Calculations on Fe₂RuGa₃ [P4/mmm, No. 123] with SevenNet-l3i5 (machine-learned potential) yield a cell volume per atom of 12.7 Å3/atom. With HSEsol, we obtain for BaPbSe₃ [C2/m, No. 12] a cell volume per atom of 32.9 Å3/atom. Calculations on GeSi₃C₄ [P4̄m2, No. 115] (+3% uniaxial deformation along [001]) with PBEsol yield a computed direct gap Eg,dir of 1.497 eV. With PBEsol, we obtain for Hf₃TiSn₂ [Fmm2, No. 42] a formation energy from the elements of -0.30 eV per atom. Calculations on InGa₂P₃ [I4̄m2, No. 119] ((001) plane strained biaxially by -1.2%) with GFN1-xTB (tight binding) yield a cell volume per atom of 23.2 Å3/atom. Calculations on LuMn₂Si₂ [I4/mmm, No. 139] with LDA+U yield a cell volume per atom of 14.3 Å3/atom. With HSE06, we obtain for SrCuZn₂In [Imm2, No. 44] a density of states within about 0.2 eV of the Fermi energy of 0.458 states/eV per atom. Calculations on B₃NP₂ [Imm2, No. 44] (-1.5% uniaxial deformation along [010]) with GLLB-SC yield a computed direct gap Eg,dir of 1.647 eV. With HSE06, we obtain for Zr₆NiIn₂ [P6̄2m, No. 189] a C33 of 187.4 GPa, a C44 of 66.29 GPa, a ν (Hill average) of 0.267, a longitudinal sound speed in the polycrystalline material of 5.183 km s⁻¹, a transverse elastic wave velocity in the polycrystal of 2.924 km s⁻¹ and a θD from the mean sound velocity of 347.9 K. With PBEsol, we obtain for TaOsP [P6̄2m, No. 189] (remark: without LO-TO splitting) a highest optical phonon frequency at Γ of 429 cm⁻¹. With HSE06, we obtain for Cu2PbTe3 [Imm2] a cell volume per atom of 29.9 Å3/atom. Calculations on BaSrBi₁₀ [C2/m, No. 12] (sheared by +6.75% between the [010] and [100] axes) with r2SCAN (remark: doubtful: it relaxed to a cell whose proportions differ from the given one's by over 8%) yield a density of states within about 0.4 eV of the Fermi energy of 0.425 states/eV per atom, an E_strained − E_unstrained of 5.621 meV/atom and a τ of 0.757 GPa.